Relaxed structures from a DFT study of these cases:
- interstitial He in Ta2N (P-31m)
- a neutral N vacancy in Ta2N (P-31m); the lowest of the inequivalent N sites
- He trapped at a vacancy of N in Ta2N (P-31m); the lowest of the inequivalent N sites
- a neutral Ta vacancy in Ta2N (P-31m)
- He trapped at a vacancy of Ta in Ta2N (P-31m)
- He migration by the interstitial mechanism in Ta2N (P-31m)

They can include metastable forms, forms that only their symmetry keeps from distorting, and reference structures, such as a clean host or a free molecule. Many lattices were held, and may come from another functional. Learned potentials proposed many of the starting structures, and made any amorphous part.

A supercell (1 He, 36 N and 72 Ta atoms), relaxed in r2SCAN:
109
Lattice="-5.2978 9.176 4.9367 5.2978 9.176 -4.9367 -10.5956 0 -4.9367" pbc="T T T"
N -5.301 9.17 -9.865
Ta -3.406 9.057 -8.769
Ta -6.346 10.755 -8.769
Ta -6.185 7.639 -8.668
He -4.858 9.937 -7.835
N -5.293 6.125 -7.404
N -7.942 7.655 -7.405
N -2.71 10.685 -7.425
N -5.284 12.172 -7.426
Ta -7.06 6.123 -6.156
Ta -1.764 9.182 -6.187
Ta -7.059 12.239 -6.187
Ta -4.398 7.636 -6.132
Ta -7.082 9.185 -6.131
Ta -4.365 10.791 -5.981
N -7.944 4.592 -4.945
N -2.647 4.589 -4.935
N -10.595 9.178 -4.935
N -5.293 9.186 -4.912
N -0.014 9.174 -4.948
N -7.941 13.751 -4.949
Ta -6.164 1.539 -3.713
Ta -8.818 3.078 -3.709
Ta -3.534 3.059 -3.719
Ta -11.478 4.608 -3.713
Ta -6.18 4.596 -3.725
Ta -0.881 4.59 -3.717
Ta -8.823 6.122 -3.725
Ta -3.53 6.113 -3.718
Ta 1.76 6.119 -3.72
Ta -11.477 7.646 -3.719
Ta -6.179 7.649 -3.716
Ta -0.893 7.643 -3.731
Ta -8.834 9.175 -3.718
Ta -3.537 9.168 -3.68
Ta 1.734 9.17 -3.71
Ta -11.478 10.709 -3.717
Ta -6.185 10.697 -3.68
Ta -0.906 10.706 -3.732
Ta -8.828 12.224 -3.731
Ta -3.527 12.243 -3.706
Ta 1.731 12.254 -3.727
Ta -6.169 13.745 -3.732
Ta -11.474 13.759 -3.72
Ta -0.886 13.766 -3.721
Ta -8.818 15.263 -3.71
Ta -3.528 15.292 -3.721
Ta -6.146 16.802 -3.727
N -2.653 1.531 -2.47
N -5.288 3.065 -2.471
N 0.002 3.056 -2.465
N -10.595 6.129 -2.471
N -5.298 6.122 -2.469
N 0 6.123 -2.469
N -13.241 7.644 -2.47
N -7.943 7.648 -2.469
N -2.645 7.641 -2.46
N -7.953 10.706 -2.459
N -2.647 10.706 -2.455
N 2.617 10.707 -2.46
N -10.591 12.237 -2.469
N -5.298 12.236 -2.455
N -0.016 12.235 -2.464
N -5.289 15.28 -2.464
N -0.003 15.286 -2.474
N -7.93 16.796 -2.459
N -2.653 16.817 -2.474
Ta -4.417 1.528 -1.215
Ta -7.055 3.079 -1.228
Ta -1.774 3.068 -1.222
Ta -9.699 4.605 -1.228
Ta -4.416 4.589 -1.221
Ta 0.879 4.585 -1.21
Ta -12.361 6.114 -1.215
Ta -7.058 6.127 -1.213
Ta -1.764 6.119 -1.217
Ta -9.711 7.646 -1.22
Ta -4.414 7.645 -1.21
Ta 0.88 7.641 -1.214
Ta -12.349 9.174 -1.222
Ta -7.066 9.176 -1.21
Ta -1.766 9.174 -1.205
Ta -9.712 10.708 -1.217
Ta -4.413 10.708 -1.207
Ta 0.868 10.716 -1.216
Ta -12.362 12.23 -1.21
Ta -7.065 12.233 -1.205
Ta -1.767 12.232 -1.208
Ta -9.716 13.759 -1.214
Ta -4.416 13.761 -1.208
Ta 0.877 13.767 -1.21
Ta -7.047 15.286 -1.216
Ta -1.769 15.288 -1.217
Ta -4.409 16.819 -1.21
N -7.946 4.589 0.001
N -2.649 4.597 0.001
N -10.588 9.18 0.001
N -5.298 9.176 0.004
N -2.649 13.764 0.008
Ta -3.535 6.124 1.21
Ta -6.179 7.649 1.216
Ta -8.822 9.176 1.21
Ta -3.524 9.179 1.214
Ta -6.182 10.713 1.214
Ta -3.531 12.235 1.223
N -2.652 10.705 2.471
Ta -4.421 7.641 3.695
Ta -7.066 9.168 3.695
Ta -4.417 10.701 3.721

A supercell (1 He, 36 N and 72 Ta atoms), relaxed in r2SCAN:
109
Lattice="-5.2978 9.176 4.9367 5.2978 9.176 -4.9367 -10.5956 0 -4.9367" pbc="T T T"
Ta -6.186 7.648 -8.657
Ta -3.541 9.174 -8.658
Ta -6.18 10.716 -8.673
N -5.293 6.127 -7.409
N -7.945 7.649 -7.403
N -2.645 7.646 -7.404
N -7.936 10.705 -7.406
N -5.316 12.246 -7.377
Ta -7.06 6.123 -6.157
Ta -4.412 7.65 -6.152
Ta -1.766 9.172 -6.151
Ta -7.057 9.178 -6.148
Ta -4.408 10.706 -6.137
Ta -7.057 12.235 -6.15
He -7.944 2.219 -4.934
N -7.942 4.573 -4.934
N -2.637 4.593 -4.935
N -10.587 9.175 -4.938
N -5.296 9.175 -4.93
N 0.004 9.172 -4.933
N 5.29 9.167 -4.932
N -7.941 13.764 -4.934
N -2.643 13.764 -4.929
Ta -3.51 3.063 -3.719
Ta -11.49 4.605 -3.713
Ta -6.153 4.581 -3.744
Ta -0.873 4.588 -3.718
Ta -8.823 6.123 -3.711
Ta -3.519 6.117 -3.718
Ta 1.766 6.117 -3.721
Ta -6.172 7.64 -3.714
Ta -0.879 7.648 -3.713
Ta -11.471 7.65 -3.715
Ta -8.826 9.178 -3.72
Ta -3.529 9.174 -3.716
Ta 1.767 9.177 -3.712
Ta -11.475 10.705 -3.73
Ta -6.178 10.699 -3.707
Ta -0.881 10.705 -3.72
Ta -8.826 12.235 -3.718
Ta -3.529 12.23 -3.715
Ta 1.77 12.238 -3.716
Ta -11.47 13.781 -3.738
Ta -6.181 13.759 -3.713
Ta -0.88 13.759 -3.714
Ta -8.821 15.293 -3.72
Ta -3.527 15.286 -3.708
Ta -6.176 16.81 -3.72
Ta -6.084 1.451 -3.627
Ta -8.875 3.15 -3.611
N -7.945 1.524 -2.476
N -5.28 3.072 -2.46
N -0.008 3.071 -2.472
N -10.59 6.126 -2.459
N -5.293 6.113 -2.47
N 0.006 6.113 -2.462
N -13.238 7.645 -2.464
N -7.938 7.648 -2.465
N -2.644 7.646 -2.466
N -13.236 10.701 -2.455
N -7.947 10.705 -2.462
N -2.644 10.703 -2.466
N -10.567 12.246 -2.49
N -5.291 12.231 -2.466
N 0.004 12.231 -2.465
N -5.291 15.29 -2.462
N -2.644 16.813 -2.466
Ta -12.305 12.326 -1.319
Ta -4.408 1.523 -1.212
Ta -7.061 3.062 -1.213
Ta -1.778 3.063 -1.213
Ta -9.71 4.606 -1.193
Ta -4.415 4.588 -1.214
Ta 0.865 4.581 -1.187
Ta -12.36 6.117 -1.211
Ta -7.053 6.117 -1.211
Ta -1.768 6.117 -1.214
Ta -9.697 7.648 -1.211
Ta -4.409 7.648 -1.219
Ta 0.885 7.64 -1.217
Ta -12.342 9.174 -1.21
Ta -7.054 9.177 -1.219
Ta -1.758 9.174 -1.215
Ta -9.702 10.715 -1.195
Ta -4.407 10.705 -1.211
Ta 0.891 10.699 -1.224
Ta -7.057 12.238 -1.215
Ta -1.758 12.231 -1.217
Ta -9.691 13.781 -1.219
Ta -4.407 13.759 -1.217
Ta 0.894 13.759 -1.219
Ta -7.055 15.297 -1.217
Ta -1.76 15.286 -1.223
Ta -4.412 16.817 -1.207
N -2.651 4.593 0.004
N -10.577 9.167 0
N -5.291 9.172 0.001
N -2.644 13.764 -0.002
Ta -3.53 6.12 1.223
Ta -6.173 7.641 1.212
Ta -8.808 9.166 1.222
Ta -3.521 9.172 1.22
Ta -6.178 10.698 1.218
Ta -3.525 12.238 1.219
N -5.294 6.114 2.468
N -7.941 10.702 2.471
Ta -4.502 10.627 3.632
Ta -4.409 7.634 3.726
Ta -7.076 9.166 3.72

A supercell (1 He, 36 N and 72 Ta atoms), relaxed in r2SCAN:
109
Lattice="-5.2978 9.176 4.9367 5.2978 9.176 -4.9367 -10.5956 0 -4.9367" pbc="T T T"
Ta -6.195 7.643 -8.677
Ta -6.196 10.708 -8.677
Ta -3.558 9.175 -8.627
N -7.947 7.645 -7.401
N -2.658 7.666 -7.372
N -7.948 10.707 -7.401
N -2.659 10.685 -7.373
Ta -1.403 9.176 -6.357
Ta -7.089 6.106 -6.162
Ta -4.505 7.543 -6.17
Ta -4.504 10.809 -6.17
Ta -7.089 12.246 -6.162
Ta -7.064 9.176 -6.145
He -3.099 9.175 -5.612
N -5.227 9.176 -4.971
N -7.955 4.584 -4.934
N -2.649 4.593 -4.936
N -10.585 9.176 -4.923
N 0.079 9.176 -4.906
N -7.955 13.768 -4.934
N -2.649 13.759 -4.936
Ta -6.171 1.54 -3.73
Ta -8.829 3.054 -3.728
Ta -3.526 3.062 -3.714
Ta -11.481 4.589 -3.715
Ta -6.184 4.587 -3.719
Ta -0.886 4.592 -3.719
Ta -8.828 6.116 -3.722
Ta -3.53 6.113 -3.709
Ta 1.759 6.101 -3.71
Ta -11.468 7.648 -3.708
Ta -6.177 7.636 -3.72
Ta -0.904 7.666 -3.743
Ta -8.816 9.176 -3.718
Ta 1.783 9.176 -3.701
Ta -11.468 10.703 -3.708
Ta -6.177 10.716 -3.72
Ta -0.903 10.686 -3.744
Ta -8.828 12.235 -3.722
Ta -3.53 12.238 -3.709
Ta 1.76 12.251 -3.71
Ta -11.481 13.762 -3.716
Ta -6.184 13.765 -3.718
Ta -0.886 13.759 -3.718
Ta -8.829 15.298 -3.727
Ta -3.527 15.29 -3.714
Ta -6.171 16.812 -3.73
Ta -3.625 9.175 -3.522
N -10.616 3.082 -2.492
N -5.291 3.061 -2.466
N 0.003 3.06 -2.468
N -10.595 6.117 -2.467
N -5.307 6.114 -2.462
N -0.008 6.131 -2.474
N -7.943 7.644 -2.469
N -13.242 7.65 -2.469
N -7.943 10.707 -2.469
N -10.594 12.234 -2.467
N -5.306 12.238 -2.462
N -0.007 12.22 -2.474
N -10.617 15.27 -2.492
N -5.291 15.291 -2.466
N 0.002 15.291 -2.468
N -2.636 7.633 -2.432
N -2.636 10.718 -2.432
Ta -4.352 1.568 -1.195
Ta -7.076 3.036 -1.209
Ta -1.751 3.069 -1.212
Ta -9.716 4.612 -1.208
Ta -4.414 4.595 -1.215
Ta 0.88 4.594 -1.223
Ta -12.367 6.115 -1.219
Ta -7.069 6.113 -1.215
Ta -1.77 6.123 -1.211
Ta -9.712 7.648 -1.221
Ta -4.435 7.652 -1.209
Ta 0.876 7.652 -1.216
Ta -12.364 9.176 -1.217
Ta -7.073 9.176 -1.213
Ta -1.767 9.176 -1.179
Ta -9.712 10.703 -1.222
Ta -4.435 10.699 -1.209
Ta 0.876 10.699 -1.216
Ta -12.367 12.236 -1.22
Ta -7.069 12.238 -1.215
Ta -1.77 12.228 -1.211
Ta -9.716 13.739 -1.208
Ta -4.414 13.757 -1.215
Ta 0.88 13.758 -1.222
Ta -7.076 15.315 -1.209
Ta -1.751 15.282 -1.212
Ta -4.351 16.784 -1.195
N -2.648 4.589 0.003
N -10.59 9.176 -0.008
N -5.303 9.176 0.008
N -2.648 13.763 0.003
Ta -3.527 6.12 1.223
Ta -6.178 7.642 1.218
Ta -8.838 9.176 1.216
Ta -3.524 9.175 1.213
Ta -6.178 10.71 1.218
Ta -3.527 12.231 1.222
N -7.93 7.642 2.456
N -7.931 10.71 2.456
N -2.647 10.701 2.468
Ta -4.41 7.645 3.722
Ta -7.04 9.176 3.701
Ta -4.41 10.707 3.721
N -5.295 9.176 4.935

A supercell (1 He, 35 N and 72 Ta atoms), relaxed in r2SCAN:
108
Lattice="-5.2978 9.176 4.9367 5.2978 9.176 -4.9367 -10.5956 0 -4.9367" pbc="T T T"
Ta -6.17 7.647 -8.671
Ta -3.534 9.172 -8.658
Ta -6.182 10.708 -8.661
N -2.65 7.646 -7.404
N -7.941 7.652 -7.409
N -7.944 10.703 -7.402
Ta -7.06 6.122 -6.155
Ta -4.414 7.642 -6.152
Ta -7.057 9.176 -6.159
Ta -1.771 9.176 -6.152
Ta -4.416 10.704 -6.162
Ta -7.065 12.246 -6.162
N -7.933 4.59 -4.938
N -2.651 4.59 -4.94
N -5.296 9.176 -4.94
N -0.001 9.173 -4.94
N -2.655 13.75 -4.938
N -7.949 13.77 -4.943
Ta -6.187 1.518 -3.735
Ta -8.825 3.052 -3.726
Ta -3.535 3.056 -3.725
Ta -11.488 4.604 -3.718
Ta -6.172 4.584 -3.719
Ta -0.89 4.595 -3.715
Ta -8.789 6.098 -3.703
Ta -3.532 6.117 -3.723
Ta 1.764 6.127 -3.719
Ta -11.338 7.614 -3.727
Ta -6.172 7.648 -3.715
Ta -0.884 7.646 -3.722
Ta -8.812 9.177 -3.712
Ta -3.533 9.175 -3.722
Ta 1.768 9.174 -3.725
Ta -11.489 10.689 -3.718
Ta -6.182 10.709 -3.725
Ta -0.886 10.696 -3.715
Ta -8.833 12.232 -3.724
Ta -3.54 12.228 -3.719
Ta 1.758 12.218 -3.712
Ta -0.921 13.738 -3.703
Ta -11.476 13.771 -3.726
Ta -6.188 13.774 -3.735
Ta -8.827 15.294 -3.721
Ta -3.541 15.292 -3.727
Ta -6.184 16.825 -3.721
N -7.946 1.524 -2.474
N -2.653 1.527 -2.466
N -5.297 3.05 -2.472
N -10.598 3.058 -2.478
N -0.009 3.072 -2.456
N -10.555 6.091 -2.457
N -5.294 6.115 -2.464
N -0.002 6.121 -2.464
N -7.932 7.647 -2.456
N -2.65 7.646 -2.479
N -7.947 10.709 -2.466
N -2.653 10.702 -2.464
N -13.244 10.753 -2.458
N -10.595 12.233 -2.478
N -5.306 12.237 -2.472
N -0.008 12.221 -2.456
N -10.592 15.296 -2.474
N -5.303 15.294 -2.474
N -0.043 15.27 -2.458
Ta -4.419 1.523 -1.222
Ta -7.062 3.052 -1.218
Ta -1.764 3.05 -1.21
Ta -9.703 4.577 -1.22
Ta -4.415 4.583 -1.212
Ta 0.884 4.603 -1.208
Ta -12.336 6.149 -1.235
Ta -7.052 6.108 -1.208
Ta -1.775 6.116 -1.22
Ta -9.716 7.645 -1.212
Ta 0.886 7.649 -1.212
Ta -4.412 7.655 -1.22
Ta -12.403 9.182 -1.235
Ta -7.072 9.178 -1.21
Ta -1.761 9.169 -1.22
Ta -9.723 10.698 -1.225
Ta -4.419 10.707 -1.212
Ta 0.888 10.711 -1.21
Ta -12.359 12.248 -1.22
Ta -7.068 12.24 -1.222
Ta -1.781 12.228 -1.208
Ta -9.711 13.764 -1.226
Ta -4.422 13.764 -1.218
Ta 0.882 13.766 -1.212
Ta -7.062 15.297 -1.215
Ta -1.781 15.289 -1.22
Ta -4.416 16.823 -1.226
N -2.643 4.571 -0.01
N -10.601 9.17 -0.007
N -5.316 9.178 -0.01
N 0.01 9.189 -0.009
N -2.659 13.775 -0.001
Ta -3.631 6.01 1.21
Ta -6.162 7.646 1.219
Ta -8.828 9.174 1.213
Ta -3.576 9.314 1.21
Ta -6.192 10.72 1.225
Ta -3.536 12.28 1.234
He -2.649 7.646 1.397
N -7.947 7.648 2.459
Ta -4.401 7.607 3.702
Ta -7.054 9.17 3.712
Ta -4.413 10.704 3.724
N -5.291 9.174 4.93

A supercell (1 He, 36 N and 71 Ta atoms), relaxed in r2SCAN:
108
Lattice="-5.2978 9.176 4.9367 5.2978 9.176 -4.9367 -10.5956 0 -4.9367" pbc="T T T"
N -5.319 9.213 -9.843
Ta -6.147 7.64 -8.719
Ta -3.544 9.144 -8.72
Ta -6.199 10.737 -8.634
N -5.308 6.115 -7.391
N -7.917 7.65 -7.431
N -2.642 7.654 -7.391
N -7.954 10.719 -7.396
N -5.306 12.248 -7.396
Ta -7.059 6.115 -6.165
Ta -7.059 9.175 -6.164
Ta -1.766 9.171 -6.165
Ta -4.417 10.701 -6.164
Ta -4.411 7.639 -6.14
Ta -7.083 12.268 -6.148
N -7.973 13.809 -4.959
N -7.947 4.59 -4.941
N -2.646 4.583 -4.933
N -5.299 9.179 -4.939
N -0.002 9.177 -4.942
Ta -6.175 1.532 -3.722
Ta -8.833 3.053 -3.723
Ta -3.529 3.052 -3.718
Ta -11.485 4.603 -3.717
Ta -6.183 4.59 -3.721
Ta -0.878 4.582 -3.718
Ta -8.823 6.122 -3.721
Ta -3.534 6.121 -3.731
Ta 1.761 6.114 -3.721
Ta -11.434 7.641 -3.744
Ta -0.884 7.65 -3.721
Ta -6.183 7.654 -3.718
Ta -8.822 9.184 -3.723
Ta -3.538 9.181 -3.718
Ta 1.773 9.176 -3.723
Ta -11.479 10.716 -3.724
Ta -6.186 10.714 -3.727
Ta -0.89 10.702 -3.722
Ta -8.835 12.239 -3.73
Ta -3.543 12.232 -3.723
Ta 1.756 12.248 -3.717
Ta -0.901 13.723 -3.744
Ta -11.472 13.774 -3.734
Ta -6.182 13.771 -3.73
Ta -3.541 15.299 -3.724
Ta -6.193 16.822 -3.734
Ta -8.802 15.246 -3.615
N -7.965 1.505 -2.495
N -2.643 1.527 -2.462
N -5.295 3.07 -2.464
N -0.001 3.053 -2.462
N -10.586 6.121 -2.465
N -5.301 6.114 -2.475
N -0.011 6.12 -2.464
N -2.645 7.649 -2.475
N -13.183 7.68 -2.498
N -7.943 7.652 -2.468
N -7.942 10.708 -2.469
N -2.655 10.704 -2.468
N -10.599 12.237 -2.471
N -5.303 12.232 -2.469
N -0.008 12.228 -2.466
N -5.298 15.298 -2.471
N -0.061 15.257 -2.499
Ta -4.413 1.533 -1.217
Ta -7.075 3.052 -1.235
Ta -1.768 3.063 -1.212
Ta -9.726 4.588 -1.219
Ta -4.428 4.602 -1.192
Ta 0.879 4.587 -1.217
Ta -7.07 6.114 -1.218
Ta -1.771 6.136 -1.192
Ta -12.378 6.18 -1.233
Ta -4.415 7.646 -1.238
Ta -9.699 7.653 -1.212
Ta 0.894 7.653 -1.235
Ta -12.357 9.178 -1.237
Ta -7.059 9.176 -1.211
Ta -1.76 9.179 -1.218
Ta -9.713 10.699 -1.224
Ta -4.417 10.702 -1.211
Ta 0.889 10.718 -1.219
Ta -12.357 12.23 -1.216
Ta -7.059 12.227 -1.217
Ta -1.778 12.226 -1.212
Ta -9.703 13.751 -1.218
Ta -4.409 13.761 -1.224
Ta 0.837 13.809 -1.234
Ta -7.057 15.279 -1.218
Ta -1.77 15.291 -1.237
Ta -4.413 16.817 -1.216
N -7.961 4.579 -0.013
N -2.663 4.613 0.015
N -10.587 9.183 0.006
N -5.288 9.159 -0.004
N 0.015 9.184 -0.013
N -2.659 13.76 0.006
Ta -6.171 7.583 1.196
Ta -3.482 9.135 1.196
Ta -8.823 9.175 1.23
Ta -6.159 10.668 1.24
Ta -3.534 12.228 1.23
Ta -3.541 6.131 1.315
N -7.933 7.656 2.471
N -2.664 10.697 2.471
He -4.421 7.656 3.688
Ta -7.044 9.17 3.746
Ta -4.42 10.685 3.745
